Simulation summary

formula & space group & system & functional & computed band gap [eV] & lab value \\
\hline
PbTe & P6$_3$/mmc & +0.8% uniaxial strain along [11-20] & HSE06 & 0.37 & unstrained PbTe (NaCl type, Fm-3m): band gap 0.29 eV (at L) \\